Compound; Space group; Case; Functional; Remark; ⁶⁷Zn electric quadrupole coupling e²qQ/h [MHz]; Voronoi spin population of the atom [electrons]
B4 zinc oxide; -; vacancy on the Zn sublattice (V(Zn)), charge -1, spin 1/2, about Cs symmetry, nucleus: Zn with 4 O at 1.96 to 1.98 Å, 3.56 Å from the atom with the most spin; PBEsol on HSE06 geometries; -; -1.12; 0.002
InGaZnO4; P2/m; Si on Ga's site next to interstitial F, Ga and Zn ordered in rows, charge +1, spin 1/2, about C1 symmetry, nucleus: Zn with 5 O at 1.95 to 2.17 Å, 2.0 Å from the atom with the most spin; PBEsol on HSE06 geometries; a lower, rearranged state exists; -22.5; 0.007